Calculated properties

DFT-r2SCAN run on α′-Ga₂S₃ (No. 9), Rh at the Ga position (Rh_Ga) (site 2 of 2), 1 in 12 finished: total spin magnetic moment of the cell = 2 μB, maximum site-projected spin moment = 0.992 μB
DFT (LDA) run on Al₂Au₂LaZn (112̄0) surface (No. 164), 8.8 Å film finished: work function φ = 4.19 eV
PBEsol+D3(BJ) run on Bi₂MgSn (110) surface (No. 122), 9.5 Å film (remark: doubtful: it includes the strain energy of another functional's geometry) finished: γ_surf = 0.59 J/m²
DFT-PBEsol run on CoFe₂Mn₃ (010) surface (No. 35), 5.9 Å film (remark: doubtful) finished: total magnetic moment per atom = 1.28 μB/atom